First-principles data

With LAK + Boltzmann transport with a constant relaxation time, we obtain for orthorhombic TaNi2Te2 in Pnma, orthorhombic (r2SCAN structure, axes b < a < c) (remark: the same calculation in r2SCAN missed its lab check on Hall coefficients for a constant mean free path; without dispersion, so weakly bound layers or chains may lie too far apart; the mean Hall coefficient's sign depends on the scattering that is assumed; so anisotropic that a polycrystal's value can lie far from the mean; numerically unsure, as it hardly conducts in one direction) an ordinary Hall coefficient R0 at 295 K in a weak field parallel to a (negative for electron-like carriers) of 1.32 ×10⁻¹⁰ m³/C, a low-field Hall coefficient R0 for H ∥ b at T = 295 K of -5.21 ×10⁻¹⁰ m³/C, a normal Hall coefficient at 295 K in a weak magnetic field parallel to c (negative for n-type conduction) of 6.97 ×10⁻¹⁰ m³/C and a 295 K ordinary Hall coeff. (low field, avg. over directions, − for electrons, + for holes) of 1.03 ×10⁻¹⁰ m³/C.

With RPBE, we obtain for tetragonal moly disilicide in I4/mmm, tetragonal (C11b structure, in hydrostatic tension) a hydrostatic stress σh (tension positive) at 12% average linear strain of 29.7 GPa and a hydrostatic stress σh (tension positive) at 14% average linear strain of 28.9 GPa.

Calculations on the H elimination step Mo(N(CH3)2)4(ad) → Mo(CH3NCH2)(N(CH3)2)3(ad) + H(ad) on Si-modified Mo(110) (14.3 Si adatoms/nm²) (1.75 nm² cell) with rev-vdW-DF2 (remark: this method missed its lab check on clean surfaces' barriers; includes a transfer of charge that depends on the cell, and is probably overstated) yield an activation barrier relative to the adsorbed reactant of 0.63 eV.

Calculations on a Ga atom (bonded to 4 O at 1.78 to 1.92 Å) in amorphous phase of InGaZnO4 (270 K/ps quench) (defect-free, quenched sample 1) with HSE06 on r2SCAN geometries (remark: such values missed their lab check; a learned potential made the glass; the sign means little, as η is near 1) yield a ⁷¹Ga quadrupolar coupling constant C_Q of -19.2 MHz.

With RPBE//r2SCAN+rVV10, we obtain for the reaction Al* + F* + SiCl4(g) → AlCl* + SiFCl3(g) at a top Al atom (originally bonded to 3 O and 3 F) on surface-fluorinated α-Al2O3(0001), 15.3 F nm⁻² (1.37 nm² cell) (remark: not checked against measurements) a ligand-uptake reaction energy of 0.83 eV.

Calculations on the reactant complex of the gas-phase reaction Hf(N(CH3)2)4 + cyclo[NHSiH2NHSiH2] → Hf(NHSiH2NHSiH2N(CH3)2)(N(CH3)2)3 (singlet; second reactant: a molecular model of a silazane ring of two Si; surface modeled: silicon nitride) with ωB97X-D3(BJ) yield a length of the additional Hf-Si bond between the two reactants of 2.78 Å, a MBO(Hf–Si) for the additional bond between reactants 1 and 2 of 0.35, a length of the shorter additional bond between the reactants (Hf-H) of 2.03 Å, a Mayer bond order of the shorter additional Hf-H bond between the two reactants of 0.40, a r(Hf-H) for the longer additional inter-reactant bond of 2.33 Å and a Mayer BO (Hf-H, longer additional reactant–reactant bond) of 0.19.

With r2SCAN, we obtain for an O atom (bonded to 2 In and 2 Zn; 3.26 Å from the defect) at interstitial H (charge -1; as H on metal; nearest metals Ga at 1.6 Å, Zn at 1.9 Å, Zn at 2.3 Å, In at 3.0 Å and Zn at 3.2 Å) in a-In–Ga–Zn–O with cation ratio In:Ga:Zn = 1:1:2 (remark: such values missed their lab check; a learned potential made the glass; usually not the lowest form at this charge; includes a lasting rearrangement of the glass) a ¹⁷O QCC (C_Q) of 2.38 MHz and a η (EFG) of 0.89.

With a collision-limit estimate on PBE0-D3(BJ), we obtain for the gas-phase reaction Si2H6 → SiH2(SiH3) + H (remark: not checked against measurements) a maximum possible log10 k∞ at 200 °C, k∞ in s⁻¹ of -21.5, a maximum possible log10 k∞ at 300 °C, k∞ in s⁻¹ of -14.6 and a maximum possible log10 k∞ at 400 °C, k∞ in s⁻¹ of -9.8.

Calculations on gaseous WI6 (name: tungsten hexaiodide) with PBE0-D3(BJ)//ωB97X-D3(BJ) (remark: not checked against measurements; probably a little low, as the bonds to iodine come out too short) yield an anion vertical detachment energy of 4.04 eV.

With HSE06-D3(BJ)//r2SCAN+rVV10 with a ωB97M-V cluster correction, we obtain for the etch step (*O)3Si(OH) + HCl(g) → (*O)3SiCl + H2O(g) (HCl replacing OH) on α-quartz SiO2(10-10) with 7.6 vicinal silanols per nm² (1.31 nm² cell) (remark: not checked against measurements) an adsorption energy of the pre-reaction complex (negative if exothermic) of -0.41 eV, a reaction energy from separated reactants to separated products of 0.59 eV, a ΔE_rxn from isolated reactants to adsorbed products (before desorption) of -0.03 eV and a desorption energy E_des of the volatile product of 0.62 eV.

Calculations on the gas-phase dissociative ionization e⁻ + TeH(NEtMe) → Te(NEtMe)⁺ + H + 2 e⁻ with PBE0-D3(BJ)//ωB97X-D3(BJ) (remark: not checked against measurements; a ground state's spin is unsure) yield a thermochemical onset at 0 K of 9.78 eV.

With ωB97M-V//ωB97X-D3(BJ), we obtain for gaseous GaH2F (name: fluorodihydridogallium) a contribution of gallium 4p atomic orbitals to the molecular orbital holding the excess electron in the relaxed anion of 63 %, a contribution of gallium 4s atomic orbitals to the molecular orbital holding the excess electron in the relaxed anion of 17 %, a contribution of hydrogen 1s atomic orbitals to the molecular orbital holding the excess electron in the relaxed anion of 11 %, a contribution of fluorine 2p atomic orbitals to the molecular orbital holding the excess electron in the relaxed anion of 5 %, a weight of the relaxed anion's excess-electron orbital outside the span of the occupied free-atom shells of 5 % and a r_rms of the extra electron's orbital in the relaxed anion of 2.0 Å.

With HISS, we obtain for a Si dangling bond (backed by three Si) near the interface of HfO2/SiO2 on Si(001) (0.4 Å into the Si from interface 1, the upper (001) face of Si against SiO2, total charge +1, reaction: Si-H + H on an anion → bare Si + H2) (remark: one path at one site in one model; the products have a lower arrangement; the same calculation in HSE06 missed its lab check) a backward barrier of 0.88 eV.

Calculations on a surface Rh atom (bonded to 9 Rh, and to N of the adsorbate; 0.1 Å above the adsorbate-free surface's top heavy atom; one of 3 alike) beside the adsorbed product of the step N2H4 → NHNH2* + H* (N2H4 dissociates at a bond to H) on bare Rh(111) (coverage 1.01 per nm²) with r2SCAN+rVV10 (remark: the product may have lower forms) yield a shortest Rh–Rh bond length of 2.64 Å, an upper end of the Rh–Rh bond-length range of 2.74 Å and a rhodium–nitrogen bond distance to the adsorbate of 2.07 Å.

Calculations on a hydrogen substitutional in elemental silicon with r2SCAN (remark: may be far off, from a poor partition) yield a QTAIM charge of the H atom with the defect in the +1 charge state of -0.70 e, a QTAIM charge of the H atom with the defect in the 0 charge state of -0.69 e and a QTAIM charge of the H atom with the defect in the -1 charge state of -0.57 e.

Calculations on cubic carborundum in F-43m, cubic (in shear on (111) along [-1-12], other stresses relaxed) with r2SCAN yield an interatomic distance of the most elongated Si-C neighbor pair at 17.5% applied shear strain of 1.923 Å, an interatomic distance of the most elongated Si-C neighbor pair at 21% applied shear strain of 1.944 Å, an interatomic distance of the most elongated Si-C neighbor pair at 24.5% applied shear strain of 1.972 Å, an interatomic distance of the most elongated Si-C neighbor pair at 28% applied shear strain of 2.010 Å, an interatomic distance of the most elongated Si-C neighbor pair at 30.4% applied shear strain of 2.050 Å and an interatomic distance of the most elongated Si-C neighbor pair at 31.5% applied shear strain of 2.067 Å.

Calculations on gaseous Ga(O)H (name: hydridooxogallium) with binary-encounter-Bethe (BEB) theory on Hartree-Fock orbitals with an ωB97M-V threshold (remark: not checked against measurements) yield a peak total electron-impact ionisation cross-section of 5.38 Å² and an electron energy E_max at peak ionization cross section of 81 eV.

Calculations on C-segregated Rh(111)/wz-AlN(000-1) coincidence interface, N-terminated (one solute atom per 0.75 nm², matched at 4:3 surface cells, rotated by 30°, AlN strained by -0.1% and -0.1%) with r2SCAN (remark: not checked against measurements; an idealized interface, with no sites tried inside the AlN; includes a transfer of charge that parted faces wouldn't have) yield a free-surface segregation energy (interstitial, bulk Rh reference, solute on the AlN fracture face, negative = binding) of -1.93 eV.

Calculations on an O atom (bonded to 1 In and 3 Zn; 3.21 Å from the defect) at an O vacancy holding one H (charge +1; as H on metal; the missing O was bonded to 1 In and 2 Zn; nearest metals Zn at 1.9 Å, In at 2.0 Å, Zn at 2.0 Å, In at 3.2 Å and Zn at 3.3 Å) in amorphous In-Zn oxide (In:Zn = 1:2) with HSE06 on r2SCAN geometries (remark: such values missed their lab check; a learned potential made the glass) yield a ¹⁷O QCC (C_Q) of -2.52 MHz.

With HSE06, we obtain for substitutional magnesium on the silicon site in β-trisilicon tetranitride (charge 0, spin 1, about Cs symmetry, nucleus: Si with 4 N at 1.65 to 1.77 Å, 3.56 Å from the atom with the most spin, mean of 2 alike) (remark: the isotropic part lacks core polarization) a ²⁹Si HFC Axx (principal value of smallest magnitude) of 2.19 MHz, an intermediate-magnitude principal value of the ²⁹Si hyperfine tensor of 2.66 MHz and a ²⁹Si A-tensor eigenvalue of greatest magnitude of 2.87 MHz.

With ωB97M-V//ωB97X-D3(BJ), we obtain for gaseous TeOF2 (name: difluorooxotellurium) a cation relaxation energy (E_relaxed − E_neutral geometry) of -0.46 eV and an energy change of the anion on relaxation from the neutral geometry of -1.47 eV.

Calculations on CaPdAl in Pbcm (r2SCAN structure, axes c < a < b) with HSE06 + Boltzmann transport with a constant mean free path (remark: the same calculation in r2SCAN missed its lab check; so anisotropic that a polycrystal's value can lie far from the mean) yield an ordinary Hall coefficient R0 at 295 K in a weak field parallel to a (negative for electron-like carriers) of 0.359 ×10⁻¹⁰ m³/C, a low-field Hall coefficient R0 for H ∥ b at T = 295 K of -8.33 ×10⁻¹⁰ m³/C, a normal Hall coefficient at 295 K in a weak magnetic field parallel to c (negative for n-type conduction) of -10.4 ×10⁻¹⁰ m³/C and a 295 K ordinary Hall coeff. (low field, avg. over directions, − for electrons, + for holes) of -6.12 ×10⁻¹⁰ m³/C.

Calculations on a Ga atom (bonded to 5 O at 1.89 to 2.01 Å) in a-In–Ga–Zn–O with cation ratio In:Ga:Zn = 4:2:3 (defect-free, quenched sample 4) with r2SCAN (remark: such values missed their lab check; a learned potential made the glass) yield a ⁷¹Ga quadrupolar coupling constant C_Q of 13.2 MHz and a η (EFG) of 0.74.

Calculations on an In atom (neighbours O at 2.04, 2.10, 2.17, 2.26, 2.37 and 2.41 Å; nearest metal Ga at 2.96 Å; 5.94 Å from the defect) at an O vacancy holding one H (charge 0; as H on metal; the missing O was bonded to 2 In and 1 Ga; nearest metals Ga at 1.8 Å, In at 2.2 Å, In at 2.3 Å, Ga at 3.0 Å and Ga at 3.4 Å) in amorphous In-Ga oxide (In:Ga = 1:2) with r2SCAN (remark: not checked against measurements; a learned potential made the glass; this method's Ga and In couplings were 30 to 70% too small in two measured radicals; the isotropic part lacks core polarization; this form is never the stable one in HSE06) yield a ¹¹⁵In hyperfine tensor average (Axx + Ayy + Azz)/3 of 64.9 MHz, a smallest-magnitude principal value of the ¹¹⁵In hyperfine tensor of 63.5 MHz, a ¹¹⁵In hyperfine coupling tensor principal component (intermediate in magnitude) of 63.7 MHz and a largest-magnitude principal value of the ¹¹⁵In hyperfine tensor of 67.6 MHz.

Calculations on the fluorine interstitial neighboring the hydrogen interstitial in monoclinic zirconium oxide (charge +1, spin 1/2, about C1 symmetry, nucleus: Zr with 7 O at 2.07 to 2.24 Å, 2.19 Å from the atom with the most spin) with DD-PBE0 on HSE06 geometries (remark: the isotropic part lacks core polarization) yield a ⁹¹Zr dipolar hyperfine term T (A∥ = a_iso + 2T) of 0.60 MHz.

Calculations on the reaction HfCl4 → HfCl3* + Cl* at a full inhibitor layer of (dimethylamino)dimethyl(octyl)silane (bound by SiMe2(nOct)(NMe2) → SiC11H26N* + CH3*; 1.3 per nm²) on clean (110) facet of W (1.48 nm² cell) with rev-vdW-DF2//r2SCAN+rVV10 (remark: not checked against measurements; from a constrained structure, not a true saddle; the top may be a constrained point on the way into the layer) yield a saddle-point energy relative to the isolated reactants of 0.09 eV and a change in transition-state energy on inhibition, inhibited minus uninhibited, most favourable site on each surface of 2.71 eV.

With transition-state theory on r2SCAN+rVV10, we obtain for one H2O molecule in amorphous HfAl2O5 (at one cell's bottleneck, centred 1.72 Å from the nearest atom of the undisturbed glass, closest contact H to O 1.45 Å) (remark: not checked against measurements; a learned potential made the glass; bonds of the glass change; for the intact gas, which may also react with the glass; the gas reacts beyond the saddle; uncertain by an order of magnitude or more; a real film may be far more permeable) a log10 of that cell's dilute-gas permeability in mol/(m s Pa) at 200 °C of -37.8 and a log10 of that cell's dilute-gas permeability in mol/(m s Pa) at 400 °C of -31.5.

With r2SCAN+rVV10, we obtain for the reaction Sb (second layer) + Si (top layer) → Sb (top layer) + Si (second layer) (direct exchange between the top two layers; the two bonded atoms swap places directly, with no adatom or vacancy to help) on clean Si(001)-2×1 with −1.5% in-plane biaxial strain (2.29 nm² cell) a zero-point correction to the activation barrier of -0.03 eV and a zero-point energy correction to the reaction energy of 0.01 eV.

With r2SCAN-D4//ωB97X-D3(BJ), we obtain for the removal of one fluorine atom from an isolated AsF2Cl molecule to leave AsFCl (remark: not checked against measurements) a bond dissociation energy (BDE) at 0 K of 4.73 eV.

With rev-vdW-DF2, we obtain for Si3H8* -> SiH3SiHSiH3* + H* on δ-Ni2Si(100) with Ni termination, in the b < a < c setting (remark: this method missed its lab check; an adsorbate has partly split; the barrier may be too low, as DFT didn't follow the whole path; it probably has a faster way to split) an activation barrier relative to the adsorbed reactant of 0.49 eV.

With r2SCAN+rVV10, we obtain for polar Pca2₁ orthorhombic HfO2 ((011) film at +1% biaxial strain) a unit-cell volume per cation site of 33.49 Å^3, a mean polar displacement of the anions from their fluorite sites of 0.278 Å and an average biaxial film stress σf (compressive negative) of 3.9 GPa.

With r2SCAN+rVV10, we obtain for N2 adsorbed on Ru(0001), with a full layer of H in fcc hollows (coverage 0.99 per nm², intact) (remark: not checked against measurements) an E_ads (negative for stable adsorption) of -0.11 eV.